According to HSE06 on r2SCAN geometries, a Ga atom (with a share of the trapped electrons; neighbours O at 1.86, 1.89 and 1.92 Å; nearest metal Zn at 2.69 Å; 1.62 Å from the defect) at an O vacancy (charge 0; the missing O was bonded to 1 Ga and 3 Zn; nearest metals Ga at 1.6 Å, Zn at 1.8 Å, Zn at 1.8 Å, Zn at 3.1 Å and Ga at 3.4 Å) in InGaZnO<sub>4</sub> quenched into the amorphous state at 3 K ps⁻¹ (remark: such values missed their lab check; a learned potential made the glass; the sign means little, as η is near 1) has a ⁷¹Ga QCC (C_Q) of -16.1 MHz and an EFG tensor asymmetry of 0.90.